formula & space group & functional & result \\
\hline
PdAlIrO6 & P-31c & r²SCAN & sizes of spin moments (with spin-orbit coupling, Ir) 0.57 μB; sizes of spin moments (with spin-orbit coupling, O) 0.12 μB; net spin moment (with spin-orbit coupling) 1.58 μB per formula unit \\
Co-Ni-Al compound Co4NiAl5 & P4/mmm, #123 & r²SCAN & plasma frequency 3.90 eV; rms Fermi velocity 4.73 ×10⁵ m/s; resistivity times mean free path 16.7 ×10⁻¹⁶ Ω m²; lowest plasma frequency 3.81 eV; highest plasma frequency 3.94 eV; resistivity times mean free path along best axis 16.3 ×10⁻¹⁶ Ω m² \\